Computed values

Compound  Symmetry  System  Method  Result
Ni1 O1  -  two-dimensional structure  DFT (LDA)  density of states within about 0.2 eV of the Fermi level 1.118 states/eV per atom; spin polarisation near the Fermi level -14.56 %; largest spin moment on one atom 0.384 μB
N1 Si1 Ti1  No. 109  -0.8% (001) biaxial strain  DFT (r2SCAN)  density of states within about 0.2 eV of the Fermi level 0.288 states/eV per atom; spin polarisation near the Fermi level 27.19 %; largest spin moment on one atom 0.710 μB
ordered NiGe0.5Si0.5  No. 11  -  DFT-PBE  density of states within about 0.2 eV of the Fermi level 0.299 states/eV per atom
Al1 B3 N2 P2  No. 156  -  DFT (LDA)  density of states within about 0.2 eV of the Fermi level 0.163 states/eV per atom